Computed values

At the PBE against the same structure level, LaNiIn in No. 189 (compare: structure) shows a PBE energy relative to the lower-energy structure reported in the trial of 18 meV/atom.

According to HSE06 hybrid DFT, AlGeSe in P-3m1 has a calculated lowest direct bandgap of 1.45 eV.